{"formula": "amorphous GeSe", "case": "reaction Ge-Ge + H2O → Ge-OH + H-Ge of one molecule with one Ge-Ge bond, at one 2.65 Å bond picked for a low transition state, with the attacked Ge bonded to 2 Se and 2 Ge, and the leaving Ge to 2 Se and 2 Ge at angles of 99°, 108° and 140° to the bond, in the product", "xc": "r²SCAN+rVV10", "remark": "a learned potential made the glass", "distance from the attacked Ge to the leaving Ge [Å]": 4.27, "distance from the attacked Ge to the molecule's O [Å]": 1.83, "distance from the molecule's O to the transferred H [Å]": 1.61, "distance from the leaving Ge to the transferred H [Å]": 1.55}